DFT results

reaction Rh(cod)(Cp)* → Rh(cyclo[CCHCHCHCH])(cod)* + H* on Rh(111) precovered with 10.2 H per nm², 1.57 nm² cell, cod: 1,5-cyclooctadiene by harmonic transition-state theory on optB88-vdW//rev-vdW-DF2 (remark: the same calculation in rev-vdW-DF2 missed its lab check on clean surfaces' barriers; the barrier may be too high, as the path starts above the reactants' lowest state; may be too fast, as any rise to the separated fragments isn't counted) → log10 kf(200 °C) in s⁻¹ 10.4, log10 kf(300 °C) in s⁻¹ 10.9, log10 kf(400 °C) in s⁻¹ 11.3
α-quartz SiO2(0001) with 9.7 geminal OH groups per nm², etch step (*O)2SiF2 + HF(g) → (*O)SiF3 + *OH (HF breaking the Si-O back bond), surface unit cell of 1.44 nm² by ωB97M-V//r2SCAN+rVV10 with a CCSD(T) cluster correction (remark: r2SCAN+rVV10 missed its lab check on barriers; a higher saddle may lie on the way) → activation barrier relative to the adsorbed state 1.69 eV, energy of the TS referenced to the separated reactants 1.06 eV, reverse activation energy 1.13 eV
InGaZnO4 in P2/m, Ir on Ga's site, Ga and Zn ordered in rows, charge +1, spin 1/2, about Cs symmetry, nucleus: Ga with 5 O at 1.85 to 2.20 Å, 3.43 Å from the atom with the most spin, mean of 2 alike by HSE (remark: the isotropic part lacks core polarization) → Fermi contact term for ⁶⁹Ga 93.5 MHz, dipolar hyperfine coupling T(⁶⁹Ga) (A∥ = A_iso + 2T) 6.12 MHz
aqueous [GeCl(OH)3], tetrahedral, singlet by ωB97M-V/SMD//B3LYP-D4 with 12 explicit outer waters → intrinsic atomic orbital charge summed over the explicit outer waters 0.14 e
a-InGaO (In:Ga = 2:1), O atom (bonded to 4 In; 2.40 Å from the defect) at interstitial H (charge +1; as a hydroxyl; nearest metals In at 2.5 Å, In at 2.6 Å, Ga at 2.6 Å, In at 2.6 Å and In at 2.7 Å) by r²SCAN (remark: such values missed their lab check; a learned potential made the glass) → nuclear quadrupole coupling constant C_Q of ¹⁷O 2.65 MHz, EFG tensor asymmetry 0.39
gaseous B(allyl)Cl2 by PBE0-D3(BJ) → permanent dipole moment 1.14 D, HOMO level -7.57 eV, computed HOMO/LUMO gap, ΔEH-L 6.22 eV, ZPE 201.8 kJ mol⁻¹, standard entropy S° at 298 K 364 J/(mol K), harmonic wavenumber of the strongest infrared band 926 cm-1
Mn impurity at the coincidence interface of (111)-oriented Cu and (110)-oriented W, areal solute density 1/1.11 nm⁻², commensurate 10:8 surface cells, θ = 5.3°, ε(W) = -0.3%, -2.3% by r²SCAN (remark: this method missed its lab check; an idealized interface, with no sites tried inside the W; the conductor would break within itself first) → Rice-Wang change in work of separation per solute atom, solute on the W fracture surface (negative if embrittling) 0.05 eV, ΔW_sep (solute on the W fracture surface) 0.01 J/m^2
free-standing (0001) film of 5 cation layers cut from layered hexagonal (P63/mmc) ZnO, indices based on a 3.4 × 3.4 × 4.4 Å unit cell, bare surfaces by r2SCAN+rVV10 (remark: not checked against measurements) → average metal–oxygen bond distance for surface O bonded to 4 cations 2.04 Å, average net atomic charge (Bader) of surface oxygen with 4 cation neighbors -1.26 e